Relaxed structures from a DFT study of a Ga dangling bond (backed by three As) near the interface of Al2O3 on In0.5Ga0.5As(110)

They can include metastable forms and reference structures, such as a clean host or a free molecule. Learned potentials proposed many of the starting structures, and made any amorphous part.

A reaction's end (Al60As54Ga30H6In24O90), relaxed in HSE06:
264
Lattice="11.849 0 0 0 12.4576 0 0.4713 -0.3127 30.4117" pbc="T T T"
As 1.634 4.12 0.165
As 1.618 8.219 0.203
As 7.354 8.265 0.189
As 1.621 12.424 0.327
As 7.813 4.147 0.446
Ga 3.085 6.177 0.501
Ga 9.071 1.914 0.653
Ga 8.896 6.464 0.672
Ga 8.938 10.036 0.727
Ga 2.721 10.285 0.848
As 7.742 12.285 0.832
Ga 2.74 2.085 0.89
H 8.559 12.297 2.111
In 0.213 4.112 2.374
In 0.268 8.203 2.45
In 6.109 4.144 2.505
In 6.055 8.192 2.475
In 0.159 12.341 2.509
As 10.482 2.014 2.643
As 4.453 2.096 2.635
As 4.435 6.144 2.59
As 10.435 6.184 2.569
As 4.404 10.236 2.631
As 10.443 10.224 2.648
In 5.836 12.377 2.7
As 1.68 4.082 4.589
As 7.65 4.067 4.626
Ga 9.023 6.15 4.64
As 1.73 8.183 4.628
As 7.617 8.204 4.597
As 1.715 12.361 4.638
Ga 3.053 2.017 4.704
Ga 8.992 1.98 4.66
Ga 3.117 6.117 4.666
Ga 3.062 10.271 4.717
Ga 8.982 10.276 4.661
As 7.588 12.363 4.674
As 10.356 1.96 6.732
In 6.051 4.039 6.716
In 11.946 4.043 6.679
As 4.45 6.105 6.737
As 10.357 6.119 6.723
In 6.04 8.184 6.701
In 11.946 8.194 6.671
As 10.357 10.277 6.713
In 0.109 12.351 6.707
As 4.431 1.977 6.764
As 4.453 10.267 6.755
In 6.029 12.359 6.78
Ga 3.036 1.964 8.825
Ga 9.001 1.951 8.823
As 1.663 4.032 8.787
As 7.63 4.02 8.807
Ga 3.046 6.102 8.774
Ga 8.993 6.103 8.803
As 1.681 8.182 8.755
As 7.632 8.181 8.784
Ga 3.055 10.255 8.803
Ga 8.991 10.265 8.78
As 1.684 12.333 8.801
As 7.624 12.341 8.845
As 4.443 6.082 10.809
In 11.94 8.175 10.836
As 4.446 10.239 10.85
As 10.337 10.252 10.846
As 4.397 1.942 10.902
As 10.343 1.935 10.917
In 6.013 3.993 10.873
In 11.946 4.005 10.899
As 10.349 6.084 10.886
In 6.027 8.159 10.858
In 5.998 12.343 10.906
In 11.954 12.321 10.895
Ga 8.92 6.049 12.925
Ga 3.093 6.081 12.861
As 1.725 8.158 12.876
Ga 3.131 10.222 12.94
Ga 8.879 10.273 12.85
As 7.529 -0.115 13.018
Ga 3.083 1.92 13.02
Ga 8.951 1.922 12.993
As 1.734 4.009 12.956
As 7.549 3.987 12.993
As 7.579 8.141 12.961
As 1.737 12.28 12.958
In 11.801 8.15 14.791
As 10.257 10.216 14.84
In 11.871 12.247 14.928
As 10.458 1.945 14.988
In 12.011 4.017 15.042
As 10.323 6.019 14.953
As 4.355 6.076 14.977
As 4.493 10.242 15.026
In 5.976 4.002 15.12
In 5.999 8.115 15.071
As 4.435 1.91 15.152
In 6.19 -0.107 15.32
Ga 2.55 6.322 16.661
Ga 2.745 9.91 16.743
Ga 8.952 10.236 16.927
Ga 2.808 1.949 17.031
As 7.884 3.803 16.979
Ga 8.977 6 17.03
As 1.676 12.207 16.977
As 1.057 8.178 17.063
As 7.576 8.056 17.196
Ga 9.562 1.767 17.299
As 1.462 4.147 17.325
As 7.825 -0.058 17.414
H 4.513 11.63 17.859
H 5.234 11.77 18.014
H 3.467 9.466 18.206
H 7.102 3.884 18.271
O 3.537 6.664 18.26
O 10.358 10.002 18.303
O 10.741 2.823 18.467
O 3.385 1.491 18.922
O 9.942 5.549 18.852
O 10.485 0.49 19.035
O 4.971 4.125 19.131
Al 11.296 4.431 19.084
Al 11.009 11.357 19.218
Al 2.107 0.158 19.328
Al 3.812 5.386 19.409
Al 3.85 8.017 19.372
Al 7.058 8.498 19.644
O 5.254 9.117 19.596
Al 9.754 9.14 19.748
O 8.076 9.92 19.704
O 0.807 11.204 19.783
O 8.778 7.701 19.88
Al 11.155 1.835 19.964
Al 4.005 2.756 19.989
O 6.309 11.624 20.133
O 2.788 4.17 20.228
O 3.236 11.289 20.235
O 1.102 1.392 20.279
Al 8.992 6.066 20.257
O 2.28 8.392 20.311
O 5.931 2.361 20.439
Al 6.227 4.082 20.389
O 0.693 5.74 20.42
O 4.549 6.66 20.416
Al 4.903 10.66 20.388
O 7.341 5.435 20.524
Al 1.918 10.121 20.548
O 10.936 3.629 20.737
O 11.287 8.574 20.692
Al 6.332 0.743 20.803
O 10.09 10.779 20.78
Al 8.113 11.248 20.784
Al 0.797 7.432 20.889
O 8.063 0.586 21.131
O 6.733 8.001 21.419
Al 1.659 4.671 21.489
Al 5.891 6.416 21.565
O 10.677 1.227 21.697
O 3.54 2.202 21.672
Al 1.852 1.837 21.801
O 5.395 4.602 21.874
O 9.831 5.97 21.872
Al 11.202 9.987 21.985
O 5.229 0.462 22.093
O 4.993 10.234 22.15
Al 10.225 4.244 22.242
O 1.212 9.995 22.166
Al 9.029 1.459 22.253
O 7.771 10.537 22.42
O 1.139 3.254 22.519
O 8.759 3.189 22.625
Al 6.477 9.299 22.574
O 2.615 5.492 22.72
O 0.576 7.123 22.712
O 1.422 0.551 22.968
Al 4.811 2.023 22.996
Al 10.638 7.196 22.999
Al 11.477 0.461 23.067
O 5.164 6.666 23.145
O 10.436 8.924 23.198
Al 4.313 5.091 23.324
O 11.056 11.282 23.309
Al 4.764 11.658 23.267
O 8.952 0.484 23.728
O 11.141 4.429 23.724
Al 1.967 9.715 23.735
O 6.452 2.023 23.886
Al 1.962 6.673 23.916
O 2.888 8.234 23.855
O 4.281 3.474 24.036
Al 7.963 11.438 23.971
Al 7.609 3.348 24.119
O 3.198 10.96 24.149
O 4.092 0.793 24.172
O 6.148 8.77 24.2
O 6.264 11.749 24.208
Al 0.475 3.041 24.298
O 11.189 1.606 24.37
Al 4.527 7.698 24.406
Al 2.351 0.607 24.495
O 10.131 6.75 24.621
Al 10.724 10.083 24.609
O 6.933 4.796 24.662
O 3.605 6.071 24.907
O 0.701 9.734 24.928
O 2.068 2.285 24.957
O 8.875 10.327 24.97
Al 9.522 1.331 25.235
Al 6.022 0.741 25.268
Al 11.243 5.38 25.262
O 8.828 2.963 25.36
O 0.912 6.441 25.394
Al 3.7 2.837 25.569
O 12.098 3.884 25.858
Al 6.556 8.536 25.915
O 7.725 0.522 25.962
Al 3.318 11.077 25.991
O 2.054 -0.146 26.052
O 7.531 7.043 26.082
O 4.823 8.209 26.129
Al 9.28 7.066 26.153
O 5.016 1.848 26.34
Al 6.854 5.345 26.295
O 4.926 11.493 26.318
O 10.776 10.35 26.387
Al 3.785 5.657 26.637
O 2.997 4.031 26.733
O 10.206 5.685 26.758
O 2.521 9.755 26.836
Al 0.656 9.985 26.781
Al 8.987 10.133 26.791
O 10.097 1.458 26.883
O 7.142 9.851 26.929
O 5.374 5.476 27.076
Al 1.187 6.856 27.143
Al 8.986 3.086 27.163
Al 1.328 3.707 27.25
O 9.454 8.402 27.282
O 2.903 7.005 27.433
O 7.729 4.337 27.491
Al 3.741 8.607 27.514
O 12.155 8.312 27.589
Al 7.92 0.376 27.724
Al 5.758 10.765 27.692
Al 1.76 0.362 27.828
O 0.946 2.016 27.824
O 0.751 5.307 27.95
O 0.5 11.499 27.965
O 9.075 11.505 27.977
Al 4.96 1.242 28.083
Al 11.089 1.894 28.25
O 6.285 -0.09 28.295
O 3.392 0.588 28.262
O 8.05 2.02 28.277
O 10.405 3.544 28.318
Al 10.865 5.244 28.344
O 4.747 9.609 28.484
Al 10.666 8.281 28.619
Al 10.722 11.512 28.783
Al 6.955 3.344 28.859
O 5.437 2.597 29.023
O 10.511 6.633 29.348
O 10.695 0.741 29.503
O 10.575 9.841 29.485
H 4.627 5.872 29.759
